Calculated properties

When lanthanum substituted on the hafnium site at the 180° domain wall on (100) in ferroelectric Pca2_1 HfO2 (with the tetragonal pattern kept and the polar layers in register, charge -1, defect at (0.5, 0, 0.5) of the non-polar parent's cell, one defect per 51 Å² of wall, wall moving with oxygen staying in its cation tetrahedron) is calculated with r²SCAN+rVV10 (remark: not checked against measurements; depends on the cell's width), the barrier for the same area of wall without the defect is 0.308 eV.
We ran PBEsol on r²SCAN+rVV10 geometries on an Si_Hf–V_O pair at the 180° domain wall lying in the (010) plane of the polar o-phase (Pca2₁) of HfO2 (with the tetragonal pattern reversed and the polar layers in register, which is locally Pbca, charge 0, defect at (0, 0, 0) and (0.25, -0.25, -0.25) of the non-polar parent's cell, 3-fold O site, one defect per 53 Å² of wall, wall moving with oxygen crossing the cation plane) (remark: not checked against measurements) and found that its barrier for the same area of wall without the defect is 0.806 eV.
We ran PBEsol on r²SCAN+rVV10 geometries on a missing N atom at the 180° domain boundary on (11-20) in wurtzite-phase AlN (the armchair inversion boundary, charge +3, one defect per 107 Å² of wall, wall moving held flat) (remark: not checked against measurements) and found that its barrier for the same area of wall without the defect is 1.873 eV.
When an Y_Hf–V_O pair at the 180° domain wall lying in the (010) plane of the polar o-phase (Pca2₁) of Hf0.5Zr0.5O2 (with the tetragonal pattern reversed and the polar layers in register, which is locally Pbca, cations ordered in planes that alternate along c, charge +1, defect at (0, 0, 0) and (0.25, -0.25, -0.25) of the non-polar parent's cell, 3-fold O site, one defect per 53 Å² of wall, wall moving with oxygen crossing the cation plane) is calculated with PBEsol on r²SCAN+rVV10 geometries (remark: not checked against measurements), the barrier for the same area of wall without the defect is 0.729 eV.
We ran r²SCAN on r²SCAN+rVV10 geometries on an Al_Hf–V_O pair at the 180° domain wall lying in the (100) plane of the polar o-phase (Pca2₁) of HfO2 (with the tetragonal pattern reversed and the polar layers in register, charge +1, defect at (0, 0, 0) and (-0.25, -0.25, -0.25) of the non-polar parent's cell, 3-fold O site, one defect per 51 Å² of wall, wall moving with oxygen crossing the cation plane) (remark: not checked against measurements) and found that its barrier for the same area of wall without the defect is 0.090 eV.
When a vacancy of O at the 180° domain wall on (100) in polar orthorhombic (Pca21) Hf0.5Zr0.5O2 (with the tetragonal pattern reversed and the polar layers in register, cations ordered in planes that alternate along c, charge +1, defect at (0.25, 0.75, 0.25) of the non-polar parent's cell, 3-fold O site, one defect per 51 Å² of wall, wall moving with oxygen crossing the cation plane) is calculated with PBEsol on r²SCAN+rVV10 geometries (remark: not checked against measurements), the barrier for the same area of wall without the defect is 0.116 eV.
When a vacancy of Pb paired with a vacancy of O at the 180° domain wall on (100) in tetragonal PbTiO3 (with a and b clamped to SrTiO3, charge 0, defect at (0, 0, 0) and (-0.5, -0.5, 0) of the non-polar parent's cell, one defect per 65 Å² of wall, wall moving held flat) is calculated with r²SCAN on r²SCAN+rVV10 geometries (remark: not checked against measurements), the barrier for the same area of wall without the defect is 0.331 eV.
We ran r²SCAN+rVV10 on a vacancy of oxygen at the 180-degree domain wall on (100) in polar orthorhombic (Pca21) HfO2 (with the tetragonal pattern kept and the polar layers in register, charge +2, defect at (0.25, 0.75, 0.25) of the non-polar parent's cell, 3-fold O site, one defect per 51 Å² of wall, wall moving with oxygen staying in its cation tetrahedron) (remark: not checked against measurements; depends on the cell's width) and found that its barrier for the same area of wall without the defect is 0.308 eV.
When lanthanum substituted on the zirconium site at the 180° domain wall on (010) in ferroelectric Pca2_1 ZrO2 (with the tetragonal pattern reversed and the polar layers in register, which is locally Pbca, charge -1, defect at (0, 0, 0) of the non-polar parent's cell, one defect per 54 Å² of wall, wall moving with oxygen crossing the cation plane) is calculated with HSE06 on r²SCAN+rVV10 geometries (remark: not checked against measurements), the barrier for the same area of wall without the defect is 0.768 eV.
When an interstitial proton attached to O at the 180° domain wall lying in the (100) plane of the polar o-phase (Pca2₁) of HfO2 (with the tetragonal pattern kept and the polar layers in register, charge +1, defect at (0.25, 0.75, 0.25) of the non-polar parent's cell, 3-fold O site, one defect per 51 Å² of wall, wall moving with oxygen staying in its cation tetrahedron) is calculated with HSE06 on r²SCAN+rVV10 geometries (remark: not checked against measurements; depends on the cell's width), the barrier for the same area of wall without the defect is 0.337 eV.
When F in place of O at the 180° domain wall on (11-20) in R3c LiNbO3 (the Y wall, charge +1, defect at (0.25, 0.625, 0.875) of the non-polar parent's rhombohedral cell, one defect per 82 Å² of wall) is calculated with HSE06 on r²SCAN+rVV10 geometries (remark: not checked against measurements), the barrier for the same area of wall without the defect is 0.219 eV.
When La in place of Hf paired with a vacancy of O at the 180° domain wall on (010) in polar orthorhombic (Pca21) Hf0.5Zr0.5O2 (with the tetragonal pattern kept and the polar layers in register, cations ordered in planes that alternate along c, charge +1, defect at (0, 0, 0) and (-0.25, -0.25, 0.25) of the non-polar parent's cell, 3-fold O site, one defect per 53 Å² of wall, wall moving with oxygen staying in its cation tetrahedron) is calculated with HSE06 on r²SCAN+rVV10 geometries (remark: not checked against measurements), the barrier for the same area of wall without the defect is 0.145 eV.
When an Y_Hf–V_O pair at the 180° domain wall lying in the (010) plane of the polar o-phase (Pca2₁) of HfO2 (with the tetragonal pattern reversed and the polar layers in register, which is locally Pbca, charge +1, defect at (0, 0, 0) and (-0.25, -0.25, 0.25) of the non-polar parent's cell, 3-fold O site, one defect per 53 Å² of wall, wall moving with oxygen crossing the cation plane) is calculated with HSE06 on r²SCAN+rVV10 geometries (remark: not checked against measurements), the barrier for the same area of wall without the defect is 0.930 eV.
We ran PBEsol on r²SCAN+rVV10 geometries on C dopant on the N sublattice at the (21-30)-plane 180° domain wall in wurtzite AlN (an IDB* with a kink every 2½ cells, whose step moves those kinks, at -2% biaxial strain across the polar axis, charge -1, one defect per 81 Å² of wall) (remark: not checked against measurements) and found that its barrier for the same area of wall without the defect is 1.161 eV.
We ran r²SCAN+rVV10 on an Sr_Hf–V_O pair at the 180° domain wall lying in the (010) plane of the polar o-phase (Pca2₁) of Hf0.5Zr0.5O2 (with the tetragonal pattern reversed and the polar layers in register, which is locally Pbca, cations ordered in planes that alternate along c, charge 0, defect at (0, 0, 0) and (0.25, -0.25, -0.25) of the non-polar parent's cell, 3-fold O site, one defect per 53 Å² of wall, wall moving with oxygen crossing the cation plane) (remark: not checked against measurements) and found that its barrier for the same area of wall without the defect is 0.743 eV.
We ran HSE06 on r²SCAN+rVV10 geometries on calcium substituted on the hafnium site at the 180° domain wall on (010) in ferroelectric Pca2_1 Hf0.5Zr0.5O2 (with the tetragonal pattern reversed and the polar layers in register, which is locally Pbca, cations ordered in planes that alternate along c, charge -2, defect at (0, 0, 0) of the non-polar parent's cell, one defect per 53 Å² of wall, wall moving with oxygen crossing the cation plane) (remark: not checked against measurements) and found that its barrier for the same area of wall without the defect is 0.849 eV.
We ran r²SCAN+rVV10 on a vacancy of Ba at the 180° domain wall on (100) in tetragonal BaTiO3 (with a and b clamped to SrTiO3, charge -2, defect at (0, 0, 0) of the non-polar parent's cell, one defect per 65 Å² of wall, wall moving held flat) (remark: not checked against measurements) and found that its barrier for the same area of wall without the defect is 0.296 eV.
When Y in place of Zr paired with a vacancy of O at the 180° domain wall on (010) in polar orthorhombic (Pca21) ZrO2 (with the tetragonal pattern kept and the polar layers in register, charge +1, defect at (0, 0, 0) and (0.25, -0.25, 0.25) of the non-polar parent's cell, 3-fold O site, one defect per 54 Å² of wall, wall moving with oxygen staying in its cation tetrahedron) is calculated with PBEsol on r²SCAN+rVV10 geometries (remark: not checked against measurements), the barrier for the same area of wall without the defect is 0.098 eV.
We ran r²SCAN+rVV10 on Li dopant on the Al sublattice at the (11-20)-plane 180° domain wall in wurtzite AlN (the armchair inversion boundary, charge -2, one defect per 107 Å² of wall, wall moving held flat) (remark: not checked against measurements) and found that its barrier for the same area of wall without the defect is 2.042 eV.
When silicon substituted on the hafnium site at the 180° domain wall on (110) in ferroelectric Pca2_1 Hf0.5Zr0.5O2 (with the tetragonal pattern reversed and the polar layers in register, cations ordered in planes that alternate along c, charge 0, defect at (0.5, 0.5, 0) of the non-polar parent's cell, one defect per 74 Å² of wall, wall moving with oxygen crossing the cation plane) is calculated with r²SCAN+rVV10 (remark: not checked against measurements; depends on the cell's width), the barrier for the same area of wall without the defect is 0.245 eV.
When Gd in place of Hf at the 180° domain wall on (100) in polar orthorhombic (Pca21) Hf0.5Zr0.5O2 (with the tetragonal pattern kept and the polar layers in register, cations ordered in planes that alternate along c, charge -1, defect at (0, 0, 0) of the non-polar parent's cell, one defect per 51 Å² of wall, wall moving with oxygen staying in its cation tetrahedron) is calculated with HSE06 on r²SCAN+rVV10 geometries (remark: not checked against measurements; depends on the cell's width), the barrier for the same area of wall without the defect is 0.297 eV.
We ran HSE06 on r²SCAN+rVV10 geometries on Sc_Al–O_N pair at the 180° (21-30) domain wall in wurtzite AlN (an IDB* with a kink every 2½ cells, whose step moves those kinks, charge +1, defect at (0.333, 0.667, 0) and (0.333, 0.667, -0.5) of the non-polar parent's cell, one defect per 82 Å² of wall) (remark: not checked against measurements) and found that its barrier for the same area of wall without the defect is 1.011 eV.
We ran LDA on r²SCAN+rVV10 geometries on substitutional Sc on the Al site with a paired N vacancy at the 180° domain boundary on the (21-30) plane in wurtzite AlN (an IDB* with a kink every 2½ cells, whose step moves those kinks, charge +1, defect at (0.333, 0.667, 0) and (-0.333, 0.333, 0) of the non-polar parent's cell, one defect per 82 Å² of wall) (remark: not checked against measurements) and found that its barrier for the same area of wall without the defect is 0.976 eV.
When the N_O point defect in Pca21-HfO2, located at the 90° domain wall (head-to-tail configuration, wall plane (011)) (a twin that exchanges b and c, by the operation (a,c,b), charge -1, defect at (0.25, 0.75, 0.75) of the non-polar parent's cell, 3-fold O site, one defect per 74 Å² of wall, wall moving with oxygen staying in its cation tetrahedron) is calculated with PBEsol on r²SCAN+rVV10 geometries (remark: not checked against measurements), the barrier for the same area of wall without the defect is 0.079 eV.
When molybdenum substituted for niobium at the 180° domain wall on the (11-20) plane of LiNbO3 (space group R3c) (the Y wall, charge +1, defect at (0.5, 0.5, 0.5) of the non-polar parent's rhombohedral cell, one defect per 82 Å² of wall) is calculated with LDA on r²SCAN+rVV10 geometries (remark: not checked against measurements), the barrier for the same area of wall without the defect is 0.141 eV.
We ran PBEsol on r²SCAN+rVV10 geometries on Ca substituting for Ba at the 180° domain wall on (100) in tetragonal BaTiO3 (with a and b clamped to SrTiO3, charge 0, defect at (0, 0, 0) of the non-polar parent's cell, one defect per 65 Å² of wall, wall moving held flat) (remark: not checked against measurements) and found that its barrier for the same area of wall without the defect is 0.307 eV.
We ran r²SCAN+rVV10 on aluminum substituted on the hafnium site at the 180° domain wall on (010) in ferroelectric Pca2_1 Hf0.5Zr0.5O2 (with the tetragonal pattern kept and the polar layers in register, cations ordered in planes that alternate along c, charge -1, defect at (0, 0, 0) of the non-polar parent's cell, one defect per 53 Å² of wall, wall moving with oxygen staying in its cation tetrahedron) (remark: not checked against measurements) and found that its barrier for the same area of wall without the defect is 0.141 eV.
When silicon substituted on the zirconium site at the 180° domain wall on (010) in ferroelectric Pca2_1 ZrO2 (with the tetragonal pattern kept and the polar layers in register, charge 0, defect at (0, 0, 0) of the non-polar parent's cell, one defect per 54 Å² of wall, wall moving with oxygen staying in its cation tetrahedron) is calculated with r²SCAN on r²SCAN+rVV10 geometries (remark: not checked against measurements), the barrier for the same area of wall without the defect is 0.056 eV.
When an interstitial proton attached to O at the 180° domain wall lying in the (100) plane of the polar o-phase (Pca2₁) of Hf0.5Zr0.5O2 (with the tetragonal pattern reversed and the polar layers in register, cations ordered in planes that alternate along c, charge +1, defect at (0.25, 0.25, 0.25) of the non-polar parent's cell, 4-fold O site, one defect per 51 Å² of wall, wall moving with oxygen crossing the cation plane) is calculated with r²SCAN+rVV10 (remark: not checked against measurements), the barrier for the same area of wall without the defect is 0.112 eV.
When N in place of O at the 180° domain wall on (010) in polar orthorhombic (Pca21) Hf0.5Zr0.5O2 (with the tetragonal pattern kept and the polar layers in register, cations ordered in planes that alternate along c, charge -1, defect at (0.25, 0.75, 0.25) of the non-polar parent's cell, 3-fold O site, one defect per 53 Å² of wall, wall moving with oxygen staying in its cation tetrahedron) is calculated with LDA on r²SCAN+rVV10 geometries (remark: not checked against measurements), the barrier for the same area of wall without the defect is 0.080 eV.
When Bi in place of Pb at the 180° domain wall on (100) in tetragonal PbTiO3 (with a and b clamped to SrTiO3, charge +1, defect at (0, 0, 0) of the non-polar parent's cell, one defect per 65 Å² of wall, wall moving held flat) is calculated with r²SCAN+rVV10 (remark: not checked against measurements), the barrier for the same area of wall without the defect is 0.317 eV.
When Mn dopant on the Al sublattice at the (10-10)-plane 180° domain wall in wurtzite AlN (the zigzag inversion boundary IDB*, charge -1, one defect per 93 Å² of wall, wall moving held flat) is calculated with r²SCAN+rVV10 (remark: not checked against measurements), the barrier for the same area of wall without the defect is 3.109 eV.